Calculated properties

InAlAsSb (R3m, #160), -1.5% uniaxial strain along [0001], other dimensions held
functional: PET-OMAD-S (machine-learned potential)
remark: without LO-TO splitting
highest Γ-point phonon frequency: 349 cm-1

ZnB4Sn (Pmmm, #47)
functional: PET-MAD-S 1.6 (machine-learned potential)
remark: doubtful: it relaxed to a cell whose proportions differ from the given one's by over 8%; without LO-TO splitting
highest Γ-point phonon frequency: 825 cm-1

Sr2YTaO6 (Amm2)
functional: SevenNet-0 (machine-learned potential)
remark: without LO-TO splitting
highest Γ-point phonon frequency: 801 cm-1

B2 AlIr (Pm-3m)
functional: SevenNet-l3i5 (machine-learned potential)
remark: without LO-TO splitting
highest Γ-point phonon frequency: 258 cm-1

BaSrHf2Au4Bi4 (R3m)
functional: PET-OMat-S (machine-learned potential)
remark: without LO-TO splitting
highest Γ-point phonon frequency: 123 cm-1

In5GaP6 (P3m1, #156)
functional: PET-OMat-S+D3(BJ) (machine-learned potential)
remark: without LO-TO splitting
highest Γ-point phonon frequency: 357 cm-1

ZrTe2, sheet
functional: CHGNet 0.3.0 (machine-learned potential)
remark: without LO-TO splitting
highest Γ-point phonon frequency: 123 cm-1

α-Ti (P63/mmc, #194), +2.4% biaxial strain in the (0001) plane
functional: DFT-PBEsol
remark: without LO-TO splitting
highest Γ-point phonon frequency: 218 cm-1